| formula | symmetry | system | theory | remark | result |
|---|---|---|---|---|---|
| Ca2HgF6 | Immm | +1.2% biaxial strain in the (001) plane | DFT-r2SCAN | - | a 3.912 Å; unit-cell parameter b 5.552 Å; lattice parameter c 11.50 Å; crystal density 5.247 g/cm^3; average nearest-neighbor distance ⟨dNN⟩ 2.360 Å; minimum distance from F to its nearest neighbors 2.355 Å |
| Ti₃WIn₂ | P4/mmm, No. 123 | - | DFT (LDA) | doubtful: it includes the strain energy of another functional's geometry | formation energy -0.2 eV per atom |
| MgNb2Ir3 | P4/mmm | - | DFT (LDA) | - | calculated electronic band gap 0.0 eV |
| Sr2Ni3 | P-3m1 | - | DFT-PBEsol | - | calculated electronic band gap 0.0 eV |
| potassium tellurate | I4/mmm, No. 139 | - | DFT-PBEsol | - | elastic-constant Debye temperature TD 419.7 K |
| ScAuTe₃ | Cmc2₁, No. 36 | - | HSE06+D3(BJ) | - | density of states within about 0.2 eV of the Fermi energy 0.306 states/eV per atom |
| Lu2In2GaN5 | R-3m | - | optB88-vdW | - | formation energy -0.8 eV per atom |
| Sc₄Au₃In | R3̄m, No. 166 | at 3 GPa | DFT-HSE06 | - | average volume per atom 20 Å^3/atom |